DFT results

Crystal  Symmetry  System  Theory  Remark  Substitutional energy [eV]
W$_{2}$TiSiC$_{4}$  P3m1  B atom occupying a C lattice site (next to 4 W), site fraction 1/16  SG4  doubtful: it includes the strain energy of another functional's geometry  0.48